Crystal & System & Functional & Remark & Result \\
\hline
dried non-crystalline SiO$_2$ with strained, surface-exposed Si and free OH at an areal density of 1.4 nm⁻² & surface O atom (bonded to H and Si, and to B of the adsorbate; 0.3 Å below the adsorbate-free surface's top heavy atom) beside intact adsorbed BCl3, θ = 0.69 nm⁻² & PBEsol ΔSCF on r²SCAN+rVV10 geometries & its lab check passed, but had no case like this; one small patch, and a learned potential made the glass; the surface is metastable, as it has a lower form; at best metastable, as a reacted form is lower & oxygen 1s ionisation energy referred to the adsorbate-free surface's vacuum level after calibration against a single measured line 540.35 eV; O 1s core-level shift with respect to the substrate line 2.18 eV \\
hydroxylated monoclinic HfO$_2$ ($\bar{1}$11) facet with 2.3 terminal OH and 2.3 μ-OH groups per nm² & O atom (in CHO2; bonded to C, and to Hf of the surface; one of 2 alike) of reacted HCOOH (split into CHO2 (on Hf) and H (on O)), θ = 0.76 nm⁻² & HSE06 ΔSCF on r²SCAN+rVV10 geometries & its lab check passed, but had no case like this; other products may be lower & oxygen 1s ionisation energy referred to the adsorbate-free surface's vacuum level after calibration against a single measured line 537.46 eV; O 1s core-level shift with respect to the substrate line 2.27 eV \\
clean α-Al$_2$O$_3$(0001) & O atom (in CHO2; bonded to C; accepting an H bond from O) of reacted HCOOH (split into CHO2 (on Al) and H (on O)), θ = 0.73 nm⁻² & r²SCAN ΔSCF on r²SCAN+rVV10 geometries & other products may be lower & oxygen 1s ionisation energy referred to the adsorbate-free surface's vacuum level after calibration against a single measured line 536.85 eV; O 1s core-level shift with respect to the substrate line 1.51 eV; O 1s CLS in the initial-state approximation, relative to the substrate peak 0.69 eV; core-hole screening contribution to the O 1s BE shift relative to the substrate signal 0.82 eV \\